Calculated properties

When a P-for-S substitution (P<sub>S</sub>) (6-fold site) in a sheet of GeBi<sub>2</sub>S<sub>2</sub>Te<sub>2</sub> (1 in 8) is calculated with revTPSS (remark: doubtful), the electron work function is 5.5 eV.
When the (010) surface of Ta2O5 in Pmmn (13.1 Å film) is calculated with revPBE (remark: doubtful: it includes the strain energy of another functional's geometry), the specific surface energy is 0.5 J/m^2.
We ran rev-vdW-DF2 on a sheet of SnGeSeTe in Pmc21 (1 layer) (remark: doubtful) and found that its energy of cleavage is 0.5 J/m^2.
We ran SCAN on a (010)-oriented surface of monoclinic NaAgH<sub>2</sub>F<sub>4</sub> in C2/m, monoclinic (8.8 Å film) and found that its computed min. direct gap is 3.102 eV.
When a (11-20)-oriented surface of rhombohedral Ga<sub>3</sub>Al<sub>2</sub>P<sub>5</sub> in R3m, rhombohedral (3.9 Å film) is calculated with DFT-PBEsol, the average nearest-neighbor distance is 2.287 Å, the slab thickness between the outermost nuclei is 2.355 Å and the shortest interatomic distance d<sub>min</sub> is 2.282 Å.
When monoclinic In<sub>2</sub>Ga<sub>3</sub>AlAs<sub>6</sub> in Cm, monoclinic is calculated with DFT-PBEsol, the E<sub>f</sub> is -0.3 eV atom⁻¹.
We ran DFT-PBEsol on a Ga-for-Al substitution (Ga<sub>Al</sub>) (next to 8 Rh) in tetragonal IrRh<sub>4</sub>Al<sub>5</sub> in P4/m, tetragonal (1 in 15) (remark: doubtful) and found that its DOS near E<sub>F</sub> (about ±0.4 eV) is 0.282 states/eV per atom.
When a (111)-oriented surface of fcc Co (14.2 Å film) is calculated with RPBE, the electron work function is 4.8 eV. In experiments on Co (fcc, Fm-3m), the work function is 5 eV.
We ran DFT (LDA) on a (100)-oriented surface of tetragonal Pb<sub>2</sub>SnTiO<sub>6</sub> in I4/m, tetragonal (11.4 Å film) (remark: doubtful: it includes the strain energy of another functional's geometry) and found that its specific surface energy is 1.1 J/m^2.
We ran EAM (force field) on rhombohedral PtAg<sub>3</sub>Cu<sub>4</sub> in R3m, rhombohedral and found that its arithmetic mean of the Voigt and Reuss shear moduli is 36.48 GPa, its Hill-averaged Young's modulus is 99.60 GPa, its C<sub>11</sub> is 190.1 GPa, its C<sub>12</sub> is 102.1 GPa, its C<sub>13</sub> is 83.44 GPa and its C<sub>33</sub> is 191.0 GPa.
We ran PBE+D3(BJ) on a Sn-for-Cd substitution (Sn<sub>Cd</sub>) in trigonal CdZn<sub>2</sub>O<sub>3</sub> in P3m1, trigonal (1 in 4) and found that its computed maximum bandgap in the neighbourhood of the Fermi energy is 0.400 eV and its computed occupied-unoccupied gap is 0.400 eV.
When an isolated sheet of hexagonal Ni<sub>2</sub>SbTe<sub>2</sub> in P6<sub>3</sub>/mmc, hexagonal (2 layers) is calculated with DFT (LDA), the computed bandgap energy is 0.0 eV.